r²SCAN+rVV10 run on Pnma Pd3B(001) on P-4m2 CdZnTe2(100) [zincblende (110)] finished: shortest distance across = 2.57 Å, interface dipole = 0.40 eV
r²SCAN+rVV10 run on TiO(001) (C2/m)/In4Sn3O12(001) (P-1) finished: shortest distance across = 1.81 Å, interface dipole = -1.55 eV
r²SCAN+rVV10 run on 1L-WSe2 in contact with Os(0001) finished: unrelaxed work of separation = 1.122 J/m², spacing = 2.528 Å, work function of the contact = 5.464 eV, change of vacuum level on adding the sheet = -1.135 eV
DFT-HSE06 run on I-42d CuInS2(110) on I-42d CuGaSe2(110) (remark: this method missed its lab check) finished: conduction offset (film less substrate) = -0.43 eV
r²SCAN+rVV10 run on SiS2(100) (Ibam)/SrCaSi(001) (Pnma) finished: work of separation = 0.48 J/m², shortest distance across = 2.25 Å, interface dipole = 1.16 eV
r²SCAN+rVV10 run on R-3m PtCoO2(0001) on P21/c Ba2Bi2O5(100) finished: shortest distance across = 1.95 Å, interface dipole = 1.41 eV
a dielectric-dependent hybrid+SOC run on Ba0.5Pb0.5SnO3/Ba0.5Ca0.5SnO3 on Ba0.5Ca0.5SnO3(001) (remark: this method failed a lab check: barrier for electrons) finished: electron barrier from the first layer into the second = 0.210 eV
r²SCAN with HSE06 band edges run on LaZn5 on 3C-SiC(001) (remark: this method failed its lab check) finished: electron barrier = 0.61 eV, hole barrier = 1.61 eV
r²SCAN+rVV10 run on LaOBr(001) (P4/nmm)/Ru(10-10) (P6_3/mmc) (remark: an idealized interface; this method failed its lab check) finished: inverse interface capacitance with frozen ions = -1.6 m²/F, added equivalent oxide thickness with frozen ions = -0.5 Å
r²SCAN+rVV10 run on Ni2Si(101) (Co2Si type)–Cr(110) interface finished: work of separation = 4.22 J/m², work of adhesion (at most twice the metal's surface energy) = 4.22 J/m², contact angle = 70 degrees, spacing = 1.65 Å
r²SCAN+rVV10 run on TmIn3(110) (Pm-3m)/NdGaO3(001) (Pnma) finished: shortest distance across = 2.12 Å, interface dipole = -0.18 eV
r²SCAN+rVV10 run on SrTa4O11(11-20) (P6_322)/CdGeAs2(100) (I-42d) finished: work of separation = 0.86 J/m², shortest distance across = 1.85 Å, interface dipole = -0.71 eV
r²SCAN+rVV10 with HSE06 band edges run on La2O3(0001) (P-3m1)/AgLaOS(001) (P4/nmm) heterointerface finished: valence offset (film less substrate) = -1.62 eV, conduction offset (film less substrate) = 1.26 eV
r²SCAN with HSE06 band edges run on interface between largely disordered BeW and a-Al2O3, with 4.5 O/nm² at the interface (remark: a learned potential made the glass; doubtful) finished: hole barrier = 4.012 eV
r²SCAN with HSE06 band edges run on Ta2B deposited on 6H-SiC(0001) (remark: this method failed its lab check) finished: electron barrier = 0.61 eV, hole barrier = 2.30 eV
DFT-r2SCAN run on O substituting for C at the TiC(111)/4H-SiC(0001) interface, 3.05×10¹⁴ atoms/cm² (remark: a lone dopant may differ; an idealized interface; this method failed its lab check on Si and Ge) finished: segregation energy (from the interior of 4H-SiC) = -3.63 eV, segregation energy (from the interior of TiC) = 0.60 eV, partition energy (inside TiC less inside 4H-SiC) = -4.23 eV, shift of the electron barrier (doped less clean) = -0.10 eV